[DFT (r2SCAN)] amorphous Ga-Zn oxide (Ga:Zn = 2:1), O atom (bonded to 2 Ga and 1 Zn at 1.82 to 1.93 Å), defect-free, quenched sample 6 (remark: such values missed their lab check; a learned potential made the glass): nuclear quadrupole coupling constant C_Q of ¹⁷O = 3.63 MHz, EFG asymmetry parameter η = 0.05
[DFT (r2SCAN)] non-crystalline In-Ga oxide of metal composition In:Ga = 2:1, O atom (bonded to 3 In and 1 Ga at 2.03 to 2.18 Å), defect-free, melt-quenched sample 6 (remark: such values missed their lab check; a learned potential made the glass): nuclear quadrupole coupling constant C_Q of ¹⁷O = 3.17 MHz, EFG asymmetry parameter η = 0.36
[HSE06 on r2SCAN geometries] non-crystalline Ga-Zn oxide of metal composition Ga:Zn = 5:1, O atom (neighbours Ga at 1.87 Å (which has 5 O), Ga at 1.89 Å (6 O), Ga at 1.99 Å (4 O); 3.58 Å from the defect) at interstitial H (charge -1; as H on metal; nearest metals Ga at 1.6 Å, Zn at 2.0 Å, Ga at 3.1 Å, Zn at 3.1 Å and Zn at 3.2 Å) (remark: such values missed their lab check; a learned potential made the glass; usually not the lowest form at this charge; includes a lasting rearrangement of the glass): nuclear quadrupole coupling constant C_Q of ¹⁷O = 4.27 MHz, EFG asymmetry parameter η = 0.59
[HSE06 on r2SCAN geometries] amorphous Ga2O3, O atom (bonded to 3 Ga; 3.48 Å from the defect) at an O vacancy (charge +2; the missing O was bonded to 4 Ga; nearest metals Ga at 2.0 Å, Ga at 2.1 Å, Ga at 2.5 Å, Ga at 2.7 Å and Ga at 3.1 Å) (remark: such values missed their lab check; a learned potential made the glass): nuclear quadrupole coupling constant C_Q of ¹⁷O = 6.59 MHz
[DFT (r2SCAN)] non-crystalline Ga-Zn oxide of metal composition Ga:Zn = 1:5, O atom (bonded to 1 Ga and 2 Zn; 3.44 Å from the defect) at interstitial H (charge -1; as a hydroxyl; nearest metals Zn at 2.4 Å, Ga at 2.4 Å, Zn at 2.5 Å, Zn at 2.7 Å and Zn at 2.7 Å) (remark: such values missed their lab check; a learned potential made the glass; metals trap two of the electrons, and in HSE06 such forms are almost never as stable as charge +1; includes a lasting rearrangement of the glass): nuclear quadrupole coupling constant C_Q of ¹⁷O = 3.69 MHz, EFG asymmetry parameter η = 0.52
[HSE06 on r2SCAN geometries] amorphous InGaZnO_x (In/Ga/Zn molar ratio 2/3/1), O atom (bonded to 2 In and 1 Ga at 1.81 to 2.18 Å), defect-free, melt-quenched sample 4 (remark: such values missed their lab check; a learned potential made the glass): nuclear quadrupole coupling constant C_Q of ¹⁷O = 5.37 MHz
[HSE06 on r2SCAN geometries] amorphous InGaZnO_x (In/Ga/Zn molar ratio 1/3/6), O atom (bonded to 1 Ga and 2 Zn at 1.84 to 1.94 Å), defect-free, melt-quenched sample 6 (remark: such values missed their lab check; a learned potential made the glass): nuclear quadrupole coupling constant C_Q of ¹⁷O = 5.09 MHz
[LAK on r2SCAN geometries] non-crystalline In-Ga oxide of metal composition In:Ga = 1:1, O atom (bonded to 2 In and 1 Ga; 3.45 Å from the defect) at an O vacancy (charge +2; the missing O was bonded to 3 Ga; nearest metals Ga at 2.2 Å, Ga at 2.2 Å, Ga at 2.8 Å, Ga at 2.9 Å and Ga at 3.5 Å) (remark: such values missed their lab check; a learned potential made the glass): nuclear quadrupole coupling constant C_Q of ¹⁷O = 5.71 MHz